Al substituting for Ni at the Σ5 (210)[001] symmetric tilt grain boundary in CsCl-type NiAl, substituting for Ni 2.7 Å from the boundary plane, one antisite atom per 0.73 nm²
functional: DFT (r2SCAN)
remark: not checked against measurements
E$_{seg}$ vs. substitutional solute in bulk NiAl (E$_{seg}$ < 0: segregation favored): -0.46 eV